SevenNet-l3i5 (machine-learned potential) gives Ca4ZnSe5 (I-4m2) a lowest optical phonon at the zone centre (negative if imaginary) of 30.71 cm⁻¹.
CAM-B3LYP predicts that CsSnGaF6 (No. 1) (-3.6% uniaxial strain along [001]) (remark: doubtful: this method may have relaxed the cell to another structure than the given one) has a lowest optical phonon at the zone centre (negative if imaginary) of 21.17 cm⁻¹.
SG4 predicts that Sn2Ge7Si3 (No. 156) (+3% shear strain between [1-100] and [11-20]) has a lowest optical phonon at the zone centre (negative if imaginary) of 31.15 cm⁻¹.
DFT-LDA predicts that In2SnS (I-42d) (+1.5% biaxial strain in the (001) plane, other dimensions held) has a lowest optical phonon at the zone centre (negative if imaginary) of 41.19 cm⁻¹.
GFN1-xTB (tight binding) predicts that A15 wolfram (-1.5% biaxial strain in the (001) plane) has a lowest optical phonon at the zone centre (negative if imaginary) of 28.78 cm⁻¹.
r2SCAN meta-GGA gives MgZnS2 (No. 33) (+1% biaxial strain in the (001) plane, other dimensions held) a lowest optical phonon at the zone centre (negative if imaginary) of 77.10 cm⁻¹, a mean electronic relative permittivity of 4.479 and a long-wavelength refractive index (mean over directions) of 2.116.
r2SCAN meta-GGA predicts that Sc2TeS (No. 160) (-1% biaxial strain in the (11-20) plane) has a lowest optical phonon at the zone centre (negative if imaginary) of 144.3 cm⁻¹.
r2SCAN meta-GGA gives Nb2Co (No. 140) (+1.5% biaxial strain in the (110) plane) a lowest optical phonon at the zone centre (negative if imaginary) of 130.7 cm⁻¹.
rVV10 gives CrBr2Cl (No. 1) a lowest optical phonon at the zone centre (negative if imaginary) of 72.40 cm⁻¹.
rev-vdW-DF2 predicts that CoGa2 (No. 123) has a lowest optical phonon at the zone centre (negative if imaginary) of 115.6 cm⁻¹.
DFT-LDA gives Mg2Pt6B (Fm-3m) a lowest optical phonon at the zone centre (negative if imaginary) of 51.07 cm⁻¹.
r²SCAN+D3(BJ) predicts that GaBr2I (No. 2) has a lowest optical phonon at the zone centre (negative if imaginary) of 28.00 cm⁻¹.
r2SCAN meta-GGA predicts that In2AlP2Sb (No. 156) (on the lattice of In2GaP2Sb) has a lowest optical phonon at the zone centre (negative if imaginary) of 40.79 cm⁻¹.
r²SCAN+D3(BJ) predicts that TeSe2 (No. 5) (-0.8% uniaxial strain along [010]) has a lowest optical phonon at the zone centre (negative if imaginary) of 103.7 cm⁻¹.
r2SCAN meta-GGA predicts that KIrSe2 (No. 166) has a lowest optical phonon at the zone centre (negative if imaginary) of 102.5 cm⁻¹.
SOGGA gives WRh3 (No. 194) a lowest optical phonon at the zone centre (negative if imaginary) of 114.2 cm⁻¹.
HISS gives Sr2TiGeO6 (No. 225) a lowest optical phonon at the zone centre (negative if imaginary) of 103.2 cm⁻¹.
PET-MAD-S 1.6 (machine-learned potential) gives LaGa6Si (No. 123) a lowest optical phonon at the zone centre (negative if imaginary) of -37.20 cm⁻¹.
HSE06 hybrid DFT predicts that Zn2SnSe4 (No. 82) has a lowest optical phonon at the zone centre (negative if imaginary) of 71.98 cm⁻¹.
PET-OMat-S (machine-learned potential) gives ScTiAg4Al2 (No. 123) a lowest optical phonon at the zone centre (negative if imaginary) of 37.08 cm⁻¹.
r2SCAN meta-GGA predicts that InCuS2 (No. 156) (on the lattice of YCuS2) has a lowest optical phonon at the zone centre (negative if imaginary) of 65.91 cm⁻¹.
optB88-vdW predicts that YPdAs (No. 187) has a lowest optical phonon at the zone centre (negative if imaginary) of -34.67 cm⁻¹.
DFT (PBEsol) predicts that ZrIrCoAl (No. 216) (+2.4% biaxial strain in the (001) plane, other dimensions held) has a lowest optical phonon at the zone centre (negative if imaginary) of 145.9 cm⁻¹.
PET-MAD-S 1.6 (machine-learned potential) predicts that strontium hafnium selenide (No. 2) (on the lattice of BaHfSe3) has a lowest optical phonon at the zone centre (negative if imaginary) of 32.60 cm⁻¹.